{"compound": "(100)-oriented TiBrCl surface", "space_group": "P4/nmm", "system": "9.2 Å thick", "method": "HSE", "E_vac − E_VBM [eV]": 5.11}
{"compound": "(100)-oriented Sr2HfRuO6 surface", "space_group": "I4/m", "system": "5.6 Å thick", "method": "PW91", "E_vac − E_VBM [eV]": 3.81}
{"compound": "(111)-oriented K2PtCl6-type Rb2TeCl6 surface", "system": "18.3 Å thick", "method": "GGA-PBE", "E_vac − E_VBM [eV]": 6.23}
{"compound": "(110)-oriented Ta2O5 surface", "space_group": "Cmmm", "system": "7.3 Å thick", "method": "PBE0@PBE", "E_vac − E_VBM [eV]": 8.22}
{"compound": "(001)-oriented BC8 Si surface", "system": "H-capped slab of thickness 6.7 Å", "method": "DFT-LDA", "E_vac − E_VBM [eV]": 4.33}
{"compound": "PbBrCl", "system": "nanosheet", "method": "GGA-PBEsol", "E_vac − E_VBM [eV]": 7.30}
{"compound": "zinc-blende InSb", "space_group": "F-43m", "system": "(110) surface, 6.9 Å film", "method": "WC", "E_vac − E_VBM [eV]": 4.50, "lab value": "ionisation energy 4.77 eV (single crystal, (110) face, photoelectric threshold)"}
{"compound": "α-GeTe", "space_group": "R3m", "system": "(11-20) surface, 8.4 Å film", "method": "GGA-PBE", "E_vac − E_VBM [eV]": 4.75}
{"compound": "galena (PbS)", "system": "(110)-oriented surface, 12.5 Å thick", "method": "r2SCAN+rVV10", "E_vac − E_VBM [eV]": 4.63, "lab value": "PbS (Fm-3m): ionisation energy 5 eV (photoemission threshold)"}
{"compound": "tetradymite-type Bi2Te2Se", "system": "nanosheet, 2 monolayers", "method": "PBE+D3", "E_vac − E_VBM [eV]": 5.18}
{"compound": "(110)-oriented SrCaPCl surface", "space_group": "P4/mmm", "system": "9.1 Å thick", "method": "revPBE+D3(BJ)", "E_vac − E_VBM [eV]": 3.30}
{"compound": "InGaAlSb3", "space_group": "Cm", "system": "(010) surface, 6.6 Å film", "method": "PBE+D3", "E_vac − E_VBM [eV]": 4.55}